r²SCAN+rVV10 gives K2ZnPo2 [Ibam, #72] an abs(C_Q) for Zn of 1.32 MHz, a highest-frequency Zn NQR line of 0.385 MHz, a V_zz(Po) of -50.5 ×10²¹ V/m² and a polonium electric field gradient (EFG) asymmetry parameter of 0.06. r2SCAN meta-GGA gives TiMnP [P-62m] an abs(C_Q) for Mn of 6.55 MHz and a highest-frequency Mn NQR line of 1.96 MHz. r2SCAN meta-GGA gives the barium strontium germanide Ba2SrGe2 [Immm, #71] an abs(C_Q) for Sr of 119 MHz, a highest-frequency Sr NQR line of 19.8 MHz, a V_zz(Ge) of 12.5 ×10²¹ V/m², a germanium electric field gradient (EFG) asymmetry parameter of 0.44, an abs(C_Q) for Ge of 59.3 MHz and a highest-frequency Ge NQR line of 9.74 MHz. r2SCAN meta-GGA predicts that the manganese ruthenium silicide MnRuSi [Pnma, #62] has an abs(C_Q) for Ru of 32.0 MHz, a highest-frequency Ru NQR line of 8.89 MHz, a V_zz(Si) of 2.81 ×10²¹ V/m² and a silicon electric field gradient (EFG) asymmetry parameter of 0.21. r2SCAN meta-GGA gives TaNbBeB [Amm2] an abs(C_Q) for Nb of 27.6 MHz, a highest-frequency Nb NQR line of 4.60 MHz, a V_zz(Be) of 0.10 ×10²¹ V/m², a beryllium electric field gradient (EFG) asymmetry parameter of 0.28, an abs(C_Q) for Be of 0.130 MHz and a highest-frequency Be NQR line of 0.066 MHz. r²SCAN+rVV10 gives KLi2AcBi2 intermetallic [P-3m1, #164] an abs(C_Q) for Bi of 62.5 MHz and a highest-frequency Bi NQR line of 10.4 MHz. r2SCAN meta-GGA gives Sr2Zn4Sn3Bi intermetallic [P-4m2, #115] an abs(C_Q) for Bi of 474 MHz and a highest-frequency Bi NQR line of 79.1 MHz. r2SCAN meta-GGA predicts that the gallium zirconium sulfide GaZrS [P4/nmm, #129] has an abs(C_Q) for Zr of 3.08 MHz, a highest-frequency Zr NQR line of 0.923 MHz, a V_zz(S) of -2.87 ×10²¹ V/m², a sulfur electric field gradient (EFG) asymmetry parameter of 0.00, an abs(C_Q) for S of 4.81 MHz and a highest-frequency S NQR line of 2.41 MHz. r²SCAN+rVV10 predicts that Cs2CaCl3F [Immm, #71] has an abs(C_Q) for Ca of 4.71 MHz, a highest-frequency Ca NQR line of 1.01 MHz, a V_zz(F) of 1.33 ×10²¹ V/m² and a fluorine electric field gradient (EFG) asymmetry parameter of 0.32. r2SCAN meta-GGA gives RuCuZnAl intermetallic [Pmmm, #47] an abs(C_Q) for Cu of 25.9 MHz, a highest-frequency Cu NQR line of 13.2 MHz, a V_zz(Zn) of 4.93 ×10²¹ V/m², a zinc electric field gradient (EFG) asymmetry parameter of 0.48, an abs(C_Q) for Zn of 14.5 MHz and a highest-frequency Zn NQR line of 4.19 MHz. r²SCAN+U predicts that ZnCoP2O7 [P-1, #2] has an abs(C_Q) for Co of 99.3 MHz and a highest-frequency Co NQR line of 21.2 MHz. r2SCAN meta-GGA predicts that the magnesium zirconium titanium nitride Mg3Zr2TiN6 [C2/m, #12] has an abs(C_Q) for Ti of 8.64 MHz and a highest-frequency Ti NQR line of 1.78 MHz. r2SCAN meta-GGA gives the barium platinum gallium silicide BaPt3GaSi [Cmcm, #63] an abs(C_Q) for Ga of 29.3 MHz, a highest-frequency Ga NQR line of 15.9 MHz, a V_zz(Si) of -2.28 ×10²¹ V/m² and a silicon electric field gradient (EFG) asymmetry parameter of 0.70. r²SCAN+rVV10 predicts that the rubidium potassium palladium sulfide RbKPdS2 [Imm2, #44] has an abs(C_Q) for K of 2.30 MHz, a highest-frequency K NQR line of 1.20 MHz, a V_zz(S) of -9.64 ×10²¹ V/m², a sulfur electric field gradient (EFG) asymmetry parameter of 0.34, an abs(C_Q) for S of 16.2 MHz and a highest-frequency S NQR line of 8.24 MHz. r²SCAN+rVV10 gives C12H12BIN2O3 [P-1, #2] an abs(C_Q) for I of 1750 MHz and a highest-frequency I NQR line of 525 MHz. r2SCAN meta-GGA predicts that the strontium manganese iridium arsenide SrMnIrAs2 [I-4m2, #119] has an abs(C_Q) for Mn of 15.7 MHz, a highest-frequency Mn NQR line of 4.57 MHz, a V_zz(As) of -11.3 ×10²¹ V/m², an arsenic electric field gradient (EFG) asymmetry parameter of 0.46, an abs(C_Q) for As of 84.9 MHz and a highest-frequency As NQR line of 43.9 MHz.